Computed values

1. orthorhombic PdSi: HSE03 (remark: without LO-TO splitting) ω_max(Γ) 388 1/cm